Computed values

Compound & Symmetry & lab value & Functional & Remark & Heat of formation [eV atom⁻¹] \\
\hline
TiPt$_{2}$S$_{2}$Se$_{4}$ & P3m1 & - & r2SCAN+rVV10 & doubtful: it includes the strain energy of another functional's geometry & -0.77 \\
Ta$_{4}$Nb$_{2}$C$_{3}$ (tantalum niobium carbide) & P3m1 & - & r2SCAN+SOC & - & -0.70 \\
Zr2CrN & P-3m1 & - & PET-OMat-S (machine-learned potential) & - & -0.65 \\
HgSb$_{2}$S$_{2}$Cl$_{2}$ & C2/m & - & rSCAN & doubtful: it includes the strain energy of another functional's geometry & -0.51 \\
SnCo$_{3}$Ge$_{2}$ (tin cobalt germanide) & P6/mmm & - & DFT-HSE06 & - & 0.03 \\
MgPt2Ni & Cmmm & - & DFT-PBEsol & - & -0.44 \\
BaZrO3 & I4/mcm & BaZrO3 (Pm-3m): formation enthalpy -1779.5 kJ/mol (298 K) & DFT-r2SCAN & - & -3.60 \\
Zr-Rh-Au-Zn compound ZrRhAuZn & I$\bar{4}$m2 & - & TM & doubtful: it includes the strain energy of another functional's geometry & -0.55 \\
ordered In$_{0.4}$Al$_{0.6}$P$_{0.8}$Sb$_{0.2}$ & R3m & - & LAK & doubtful: it includes the strain energy of another functional's geometry & -0.47 \\
RbSnScF6 & P1 & - & WC & doubtful: it includes the strain energy of another functional's geometry & -3.11 \\
Ta-Pd compound Ta$_{2}$Pd & P4/nmm & - & DFT-PBEsol & - & -0.27 \\
Ga5AlP4Sb2 & Pmm2 & - & DFT (LDA) & doubtful: it includes the strain energy of another functional's geometry & -0.28 \\
GaAl$_{5}$N$_{3}$As$_{3}$ & P3m1 & - & DFT (LDA) & doubtful: it includes the strain energy of another functional's geometry & -0.75 \\
ordered In$_{0.5}$Ga$_{0.5}$P$_{0.5}$As$_{0.5}$ & P3m1 & - & DFT-PBEsol & - & -0.25 \\
Mg-Cu-Sn compound MgCu$_{2}$Sn$_{2}$ & C2/m & - & AM05 & - & 0.01 \\
ordered Cd$_{0.5}$Hg$_{0.5}$S & P3m1 & - & DFT-r2SCAN & - & -0.53 \\
Nb-Ir-Rh compound Nb$_{2}$IrRh & P4/mmm & - & DFT-HSE06 & doubtful: it includes the strain energy of another functional's geometry & -0.60 \\
Mg$_{2}$PtO$_{4}$ (magnesium platinum oxide) & Pbam & - & DFT-PBEsol & - & -1.83 \\
ordered Cs$_{1.5}$K$_{0.5}$AuP & Pm & - & r2SCAN+D4 & doubtful: it includes the strain energy of another functional's geometry & -0.54 \\
Ca$_{3}$Al$_{3}$Si$_{2}$TaO$_{14}$ & P321 & - & BEEF-vdW & - & -3.12 \\
BaCuGe$_{3}$ (barium copper germanide) & I4mm & - & DFT (LDA) & - & -0.44 \\
Sc$_{5}$InN$_{6}$ (scandium indium nitride) & P2/m & - & DFT-PBEsol & - & -1.67 \\
La3Y2LuSb3Bi3 & Cm & - & MACE-MPA-0 (machine-learned potential) & - & -1.08 \\
Li$_{2}$Be$_{2}$PBi & P4mm & - & DFT-r2SCAN & - & -0.31 \\
CaPb$_{4}$S$_{5}$ (calcium lead sulfide) & I4/m & - & r2SCAN+rVV10+SOC & - & -0.99 \\
WVSiN & Pmm2 & - & DFT-r2SCAN & - & -0.32 \\
GaGe5 & P-3m1 & - & DFT-HSE06 & doubtful: it includes the strain energy of another functional's geometry & 0.41 \\
ordered Sc$_{0.5}$Ga$_{0.5}$N & C2/m & - & DFT-PBEsol & - & -1.11 \\
Sc$_{3}$Pd$_{2}$Mg$_{3}$Si (scandium palladium magnesium silicide) & P$\bar{6}$2m & - & TM & - & -0.48 \\
Ti$_{2}$MoC (titanium molybdenum carbide) & C2/m & - & optB88-vdW & doubtful: it includes the strain energy of another functional's geometry & -0.48 \\
ordered Ga$_{0.6}$Al$_{0.4}$P$_{0.4}$Sb$_{0.6}$ & R3m & - & DFT-PBEsol & - & -0.19 \\
Ti-Ru-Ag compound Ti$_{4}$Ru$_{3}$Ag & Pmmm & - & DFT-PBEsol & - & -0.49 \\